First-principles data

* pristine Al(111), ordered monolayer of the carboxylic acid C13H26O2 (R-COOH → RCOO* + ½ H2, R = dodecyl), 4.15 molecules/nm², 2 per cell: rev-vdW-DF2 (remark: this kind of calculation missed its lab check) film thickness from the topmost atom of the uncoated substrate to the topmost atom of the monolayer, ignoring hydrogen 13.8 Å
* clean rutile TiO2 (110) surface, ordered monolayer of the amine C10H6F17N (R-NH2 → RNH2*, R = 1H,1H,2H,2H-perfluorodecyl), 3.49 molecules/nm², 2 per cell: rev-vdW-DF2 (remark: this kind of calculation missed its lab check; sensitive to the slab's thickness) film thickness from the topmost atom of the uncoated substrate to the topmost atom of the monolayer, ignoring hydrogen 12.8 Å